Crystal & Symmetry & Functional & Result \\
\hline
Ni2VTe2Se & P2_1/m & r2SCAN+rVV10 & log moment slope with log volume 1.77; hydrostatic bulk modulus 26.2 GPa \\
Ca4NiZn & C2/c & r²SCAN & mean Bader charge (Ca) 1.14 e; mean Bader charge (Ni) -2.16 e; mean Bader charge (Zn) -2.40 e \\
Sr2NiSn6 & Amm2 & r²SCAN & absorption of a small sphere in water (400 to 700 nm) 20 μm²/μm³; absorption of a small sphere in water (700 to 1350 nm) 5.1 μm²/μm³ \\
CuPSe & Pnma & r²SCAN & permittivity at 633 nm (ε1) 11; permittivity at 633 nm (ε2) 6.3 \\